First-principles data

vdW-DF2 gives In2AlSb3 (space group P3m1) a bulk modulus of 30 GPa.
MEAM (force field) predicts that L10 NiFe (space group P4/mmm) has a bulk modulus of 180 GPa.